BeCd2ZnTe4 (space group R3m) was studied in BEEF-vdW, where its mean electron mass equals 0.09 electron masses.
Zr2S4Br3Cl (space group P1, #1) was studied in rVV10 (remark: doubtful), where its mean electron mass equals 2.78 electron masses.
CaHgIn2F10 (space group P-1) was studied in DFT (LDA), where its mean electron mass equals 0.54 electron masses.
InPO4 (space group F-43m, #216) was studied in DFT (LDA), where its mean electron mass equals 0.52 electron masses.
Li2MgCdAs2 (space group P-4m2, #115) was studied in TASK, where its mean electron mass equals 0.19 electron masses.
Within rVV10, Sr4SbTe2Cl (space group I4/mmm, #139) (remark: doubtful) is found to have a mean electron mass of 0.37 electron masses.
LuGe2NbO8 (space group I-4) was studied in rMS-RPBEl (remark: doubtful), where its mean electron mass equals 1.93 electron masses.
Cd3Hg2Zn3S8 (space group P3m1, #156) was studied in EV93, where its mean electron mass equals 0.17 electron masses.
Within DFT-r2SCAN, BaPtS6 (space group P-1, #2) (remark: doubtful) is found to have a mean electron mass of 0.90 electron masses.
NaSr2LaS4 (space group P2/m, #10) was studied in DFT-PBEsol, where its mean electron mass equals 0.49 electron masses.
Within DFT-PBEsol, Zn3Se2O (space group Cmc21, #36) is found to have a mean electron mass of 0.10 electron masses.
PbCu2O2 (space group I41/amd, #141) was studied in DFT-PBEsol, where its mean electron mass equals 0.35 electron masses.
Mg3ZnSe4 (space group R-3m, #166) was studied in mBEEF, where its mean electron mass equals 0.29 electron masses.
Within DFT-HSE06, CsAuC2 (space group P42/mmc, #131) is found to have a mean electron mass of 0.37 electron masses.
LaAlSeS (space group Pm) was studied in vdW-DF-C09, where its mean electron mass equals 0.39 electron masses.
Within DFT-PBEsol, Al3PAs2 (space group Imm2, #44) (remark: doubtful) is found to have a mean electron mass of 0.31 electron masses.
Al3GaTe6 (space group P1, #1) was studied in DFT-r2SCAN, where its mean electron mass equals 0.32 electron masses.
TlAl3P4 (space group P3m1, #156) was studied in DFT-r2SCAN, where its mean electron mass equals 0.43 electron masses.
Within DFT (LDA), PbZnSe2 (space group R3m, #160) is found to have a mean electron mass of 0.21 electron masses.
Within DFT-PBEsol, Sr4MgTe5 (space group I4/mmm, #139) is found to have a mean electron mass of 0.35 electron masses.
Within MS0, FrRb2Ag3P2 (space group R-3m, #166) is found to have a mean electron mass of 0.34 electron masses.
Within DFT (LDA), ZnBr3 (space group C2) (remark: doubtful) is found to have a mean electron mass of 1.21 electron masses.
Ca2ZnO3 (space group C2/m, #12) was studied in BEEF-vdW, where its mean electron mass equals 0.35 electron masses.
CsRbLi2HfSe4 (space group P2, #3) was studied in vdW-DF2, where its mean electron mass equals 0.58 electron masses.